{"compound": "Fe11Si", "space_group": "Cmmm", "system": "(010) surface, 5.9 Å thick film", "method": "PBEsol+DMFT", "largest persistent d-electron local moment in the paramagnet [μB]": 2.152, "largest equal-time local magnetic moment of any d shell [μB]": 2.544}